DFT results

With r2SCAN meta-GGA, we obtain for trigonal Ti₅Os₄ in P3̄m1, no. 164 a bulk modulus of 238 GPa.
With r2SCAN+U+rVV10, we obtain for orthorhombic CuGeO3 in Pmma a density of 5.26 g/cm³ and an energy above competing phases of 43 meV/atom. Experiment gives CuGeO3 (Pmma) a density of 5.11 g/cm³.
With r2SCAN meta-GGA, we obtain for triclinic TlSc₂₃Se₂₄S₂₄ in P1, no. 1 a bulk modulus of 54 GPa.
With r2SCAN meta-GGA, we obtain for cubic Co₄ZnAl₃ in Im3̄m, no. 229 a net magnetic moment of 0.00 μB per atom.
Calculations on LuTi30C31 in R-3 with DFT (PBEsol) yield a net magnetic moment of 0.00 μB per atom.
Calculations on tetragonal LiPt₂Al in P4/mmm, no. 123 with r2SCAN meta-GGA yield a shear modulus of 76 GPa and a Young's modulus of 198 GPa.
Calculations on tetragonal CsScIr₅Si₂ in P4/mmm, no. 123 with r2SCAN meta-GGA yield a bulk modulus of 79 GPa.
With r2SCAN+rVV10, we obtain for tetragonal Hg₂GeSiP₄ in I4̄2m, no. 121 a bulk modulus of 81 GPa.
Calculations on orthorhombic calcium hafnate in Pnma, no. 62 with HSE06 hybrid DFT yield a net magnetic moment of 0.00 μB per atom.
Calculations on Si2O3S in C2/m with r2SCAN+rVV10 yield an exfoliation energy of 6.8 meV/Å².
Calculations on orthorhombic Zr₃Ge₄SbTe in Amm2, no. 38 with r2SCAN meta-GGA yield a calculated band gap of 0.00 eV.
With r2SCAN meta-GGA, we obtain for tetragonal ThPt₅Si in P4/mmm, no. 123 a shear modulus of 47 GPa and a Young's modulus of 131 GPa.
Calculations on orthorhombic MgB₂C₂ in Cmce, no. 64 with HSE06 hybrid DFT yield a calculated least direct gap of 2.01 eV.
With rev-vdW-DF2, we obtain for Bi3Se4 in R-3m a density of 7.69 g/cm³, an energy above competing phases of 51 meV/atom and a states at Fermi level of 0.39 per eV per atom.
Calculations on monoclinic Na₅La₅V₆O₂₆ in Pm, no. 6 with r2SCAN+U yield a volume of 14.8 Å³ per atom.
With HSE06 hybrid DFT, we obtain for triclinic KHf₃V₈O₂₄ in P1, no. 1 a formation energy of -2.76 eV per atom.